| Crystal | Space group | System | Theory | Remark | Result |
|---|---|---|---|---|---|
| ligand-exchange pathway from Ti(CH3)Cl3 + Zn(C2H5)2 to Ti(C2H5)(CH3)Cl2 + Zn(C2H5)Cl in the gas phase | - | - | transition-state theory with Eckart tunneling on PBE0-D3(BJ)//ωB97X-D3(BJ) | not checked against measurements; part of the path wasn't followed, so the barrier may be higher; overstated, as the saddle lies below the reactants | common logarithm of the high-pressure limiting rate coefficient in cm³ molecule⁻¹ s⁻¹ at 100 °C -16.5; common logarithm of the high-pressure limiting rate coefficient in cm³ molecule⁻¹ s⁻¹ at 200 °C -16.4; common logarithm of the high-pressure limiting rate coefficient in cm³ molecule⁻¹ s⁻¹ at 300 °C -16.4; common logarithm of the high-pressure limiting rate coefficient in cm³ molecule⁻¹ s⁻¹ at 400 °C -16.3 |
| wurtzite CdSe | - | Pd-for-Cd substitution | DD-RSH-CAM | - | ZPL position for hole capture by a center of charge -1 1.39 eV |
| beta-Si3N4 | P63/m | C on Si's site next to a vacancy of N, on the N site with 3 Si neighbours at a mean 1.73 Å, net spin 0 μB at charge +3 and 1 μB at charge +2 | DD-r2SCAN | one charge is never the lowest (negative U) | ε(3+/2+) − E_v 1.74 eV; E_c − ε(3+/2+) 5.22 eV |
| amorphous In3GaZn2O8 with an amorphous HfO2 overlayer | - | O atom (bonded to 4 Hf at 2.09 to 2.51 Å; 1.9 Å into the amorphous HfO2 from the interface) in a stack | PBEsol ΔSCF on HSE06 geometries | atoms' shifts narrowly missed their lab check; one small model of the interface | O 1s binding energy shift relative to the average inside the amorphous HfO2 0.11 eV; O 1s binding-energy shift in the initial-state approximation, referenced to the mean line inside the amorphous HfO2 layer 0.17 eV; final-state (relaxation) component of the O 1s chemical shift referenced to the mean peak position inside the amorphous HfO2 -0.06 eV |
| melt-quenched amorphous InGaZnO4 (quench rate 3 K/ps) | - | In atom (bonded to 6 O; 3.75 Å from the defect) at an O vacancy with one H 2.2 Å away (charge -1; as H on metal; the missing O was bonded to 2 Ga and 1 Zn; the metals nearest to the vacant site are Ga at 1.6 Å, Ga at 1.6 Å, Zn at 2.1 Å, Ga at 3.2 Å and Zn at 3.4 Å) | HSE06 on r2SCAN geometries | such values missed their lab check, which had only other elements; a learned potential made the glass; metals trap two of the electrons, and in HSE06 such forms are almost never as stable as charge +1 | ¹¹⁵In NMR quadrupolar coupling parameter C_Q 235 MHz |
| reaction Pt(CH3)2(cod)* + O* → Pt(cyclo[CH2CH2CHCHCH2CHCHCH])(CH3)2* + OH* on Pt(111) | - | cod: 1,5-cyclooctadiene | rev-vdW-DF2 | this method missed its lab check | E_act vs. separately adsorbed reactants 1.05 eV |
| pristine Ir(111) | - | ordered monolayer of the phosphonic acid C11H23O3P (R-PO(OH)2 → RPO3H* + ½ H2, R = undec-10-enyl), 1-molecule cell, 5.24 molecules/nm² | BEEF-vdW on rev-vdW-DF2 geometries | this kind of calculation missed its lab check; such changes were mostly too negative | work function shift ΔΦ on coating -2.15 eV |
| amorphous In-Ga-Zn oxide (In:Ga:Zn = 1:2:1) | - | O atom (neighbours Ga at 1.92 Å (which has 5 O), Zn at 1.96 Å (4 O), Zn at 2.08 Å (4 O), In at 2.11 Å (6 O)), defect-free, quenched sample 8, rearranged to a lower form, 1 eV broadening, energy scale calibrated to ZnO's measured peak | LAK with a full core hole on r2SCAN geometries | not checked against measurements; a learned potential made the glass | absolute height of the 1st of 3 peaks in the oxygen K-edge absorption spectrum 1.27 Mb; O K-edge absorption cross section at the 2nd of 3 peaks 0.76 Mb; σ_peak (O K-edge XAS, peak 3 of 3) 0.39 Mb |
| hydroxylated monoclinic HfO2 (001) with a bridging OH density of 7.6 nm⁻² | - | reaction O-H* + O-SiH(NMe2)2* → (O)2SiH(NMe2)* + HNMe2 (later ligand exchange; following O-H* + SiH(NMe2)3 → O-SiH(NMe2)2* + HNMe2; the grafted Si is bonded to one O of the surface), calculated in a cell of 1.06 square nanometers | r2SCAN+rVV10 | this method missed its lab check on barriers; a higher saddle may lie on the way; a lower path may exist; the by-product is still bonded | ΔE‡_rev (adsorbed products → TS) 0.62 eV |
| Ru(0001), with a quarter layer of O in hcp hollows (2×2) | - | Cl atom (in Cl4W; bonded to W) of reacted WCl6 (split into Cl4W (on O and Ru) and 2 × Cl (on Ru)), coverage 0.99 per nm² | PBEsol ΔSCF on r2SCAN+rVV10 geometries | its lab check passed, but had no case like this; other products may be lower | BE(Cl 2p3/2) relative to the Fermi edge with single-line experimental calibration 197.95 eV |
| the aqueous equilibrium [Co(H2O)6]²⁺ + C8H4O4²⁻ ⇌ [Co(C8H4O4)(H2O)5] + H2O | - | ligand, in any protonation state: phthalate | LC-ωPBE-D3(BJ)/SMD//B3LYP-D4 with no outer waters | the same calculation in ωB97M-V/SMD missed its lab check; the method's mean absolute error on like measurements is 10.4 log units | log₁₀ K_bind (25 °C) 11.3 |
| monoclinic ZrO2 | - | Nb-for-Zr substitution, charge 0, spin 1/2, about C1 symmetry, nucleus: Nb with 7 O at 2.00 to 2.27 Å, part of the defect and with the most spin | r2SCAN on HSE06 geometries | transition-metal guests' couplings missed their lab check; the orbital term is left out, and may be large; in a test radical the isotropic part was over 25% off the all-electron value | axial part (A∥ − A_iso)/2 of the niobium-93 hyperfine tensor 100 MHz |